Computed values

Q: What does r²SCAN with half a core hole give for an O atom (neighbours Ga at 1.85 Å (which has 4 O), Zn at 1.98 Å (4 O), In at 2.17 Å (6 O)) in amorphous InGaZnO4 of low density (5.24 g/cm³) (defect-free, quenched sample 8, 1 eV broadening, energy scale calibrated to ZnO's measured peak) (remark: not checked against measurements; a learned potential made the glass)?
A: The maximum cross-section σ$_{max}$ of the 1st of 2 O K-edge absorption peaks is 1.33 Mb and the peak absorption cross section at the oxygen K edge (2nd peak out of 2) is 1.08 Mb.

Q: What does r²SCAN with half a core hole give for an O atom (neighbours In at 2.05 Å (which has 5 O), In at 2.13 Å (6 O), In at 2.17 Å (6 O)) in amorphous In-Ga oxide (In:Ga = 2:1) (defect-free, quenched sample 6, 1 eV broadening, energy scale calibrated to ZnO's measured peak) (remark: not checked against measurements; a learned potential made the glass)?
A: The maximum cross-section σ$_{max}$ of the 1st of 2 O K-edge absorption peaks is 1.08 Mb and the peak absorption cross section at the oxygen K edge (2nd peak out of 2) is 1.14 Mb.

Q: What does r²SCAN with half a core hole give for an O atom (neighbours In at 2.15 Å (which has 5 O), In at 2.16 Å (5 O), In at 2.27 Å (4 O), In at 2.33 Å (6 O); 2.94 Å from the defect) at an O vacancy (charge 0; the missing O was bonded to 3 In; nearest metals In at 1.9 Å, In at 2.0 Å, In at 2.3 Å, In at 2.5 Å and In at 3.4 Å) in amorphous-phase In$_{2}$O$_{3}$ (spectral broadening 1 eV, measured ZnO peak used as the energy calibration standard) (remark: not checked against measurements; a learned potential made the glass; it may ionize in a larger cell; includes a lasting rearrangement of the glass)?
A: The maximum cross-section σ$_{max}$ of the 1st of 2 O K-edge absorption peaks is 1.02 Mb and the peak absorption cross section at the oxygen K edge (2nd peak out of 2) is 0.98 Mb.

Task: estimate the r²SCAN with half a core hole result for an O atom (of a hydroxyl; neighbours Ga at 1.87 Å (which has 4 O), Ga at 1.96 Å (6 O); H at 0.976 Å; 0.98 Å from the defect) at interstitial H (charge +1; as a hydroxyl; nearest metals Ga at 2.4 Å, Ga at 2.5 Å, In at 3.0 Å, Ga at 3.2 Å and Ga at 3.3 Å) in amorphous ternary oxide containing indium and gallium in a mole ratio of 1 to 2 (spectral broadening 1 eV, measured ZnO peak used as the energy calibration standard) (remark: not checked against measurements; a learned potential made the glass; includes a lasting rearrangement of the glass).
Answer: maximum cross-section σ$_{max}$ of the 1st of 2 O K-edge absorption peaks 0.87 Mb and peak absorption cross section at the oxygen K edge (2nd peak out of 2) 1.63 Mb